Simulation summary

At the HSE06 hybrid DFT level, Pd2AgSn in P4/mmm (on the lattice of Au2AgSn) (remark: doubtful) shows a mean Fermi velocity of 9.052 10⁵ m/s.

At the r2SCAN-L level, RhPt3 in Pmmm (remark: doubtful) shows a mean Fermi velocity of 2.881 10⁵ m/s.

According to HSE06 hybrid DFT, AgCuSn in I4mm (remark: doubtful) has a mean Fermi velocity of 11.89 10⁵ m/s.

According to r2SCAN meta-GGA, ZrGa2Si in P4/mmm (lattice parameters set to ZrGa2Al values) (remark: doubtful) has a mean Fermi velocity of 6.752 10⁵ m/s and a resistivity times mean free path, ρλ (along c) of 8.135 10⁻¹⁶ Ω m².

At the AM05 level, HfGe in P6_3/mmc (wurtzite input cell) (remark: doubtful) shows a mean Fermi velocity of 4.925 10⁵ m/s.

According to DFT-LDA, TiSi in P4/mmm (lattice parameters set to TiAl values) (remark: doubtful) has a mean Fermi velocity of 4.229 10⁵ m/s.

At the GAM level, LaIrNi in P-6m2 shows a mean Fermi velocity of 1.655 10⁵ m/s, a shear modulus (Hill average) of 34.52 GPa, a Young's modulus (Hill average) of 92.10 GPa, an elastic constant C11 of 166.9 GPa, an elastic constant C12 of 103.2 GPa and an elastic constant C13 of 55.66 GPa.

At the LDA (VWN) level, CaAgYZn in P4mm shows a mean Fermi velocity of 3.786 10⁵ m/s.

At the r2SCAN meta-GGA level, Pt2MgGa in P4/mmm (lattice parameters set to Pt2AgGa values) (remark: doubtful) shows a mean Fermi velocity of 9.239 10⁵ m/s.

At the r2SCAN+SOC level, Ag2AlSn in P4/mmm (remark: doubtful) shows a mean Fermi velocity of 11.41 10⁵ m/s.

According to DFT (PBEsol), MgTiPt2 in P4/mmm (remark: doubtful) has a mean Fermi velocity of 4.094 10⁵ m/s.

At the DFT (PBEsol) level, BaIrNiCu in R3m (-0.8% equibiaxial strain in (0001)) (remark: doubtful) shows a mean Fermi velocity of 2.546 10⁵ m/s.